Simulation summary

Ga5AlP2NAs3 (space group Pm) by GFN1-xTB (tight binding) → bulk modulus B 66 GPa
TaVWN3 (space group P-6, hexagonal) by optB88-vdW → bulk modulus B 290 GPa
InGa5P6 (space group P3m1, trigonal) by DFT (PBE) → bulk modulus B 72 GPa
Mg2Pt3O8 (space group R-3m, rhombohedral) by SevenNet-l3i5 (machine-learned potential) → bulk modulus B 117 GPa
Cd3ZnTeSSe2 (space group Cm, monoclinic) by MACE-MPA-0+D3(BJ) (machine-learned potential) → bulk modulus B 50 GPa
SrPb2Ti3O9 (space group P4mm) by MACE-MPA-0 (machine-learned potential) → bulk modulus B 63 GPa
luzonite Al0.25Ga0.75As (space group P-43m, cubic) by GFN1-xTB (tight binding) → bulk modulus B 57 GPa
ScLaBiFeO6 (space group R3, rhombohedral) by r2SCAN meta-GGA (remark: not the ground state) → bulk modulus B 125 GPa